1. am-InGaZnO₄, O atom (bonded to 1 In, 1 Ga and 1 Zn; 3.81 Å from the defect) at an O vacancy holding one H (charge -1; as H on metal; the missing O was bonded to 1 In and 3 Zn; nearest metals In at 1.4 Å, Zn at 2.2 Å, Zn at 2.4 Å, Zn at 3.0 Å and In at 3.2 Å): HSE06 on r2SCAN geometries (remark: such values missed their lab check; a learned potential made the glass; metals trap two of the electrons, and in HSE06 such forms are almost never as stable as charge +1; includes a lasting rearrangement of the glass; the sign means little, as η is near 1) C_Q(¹⁷O) 4.51 MHz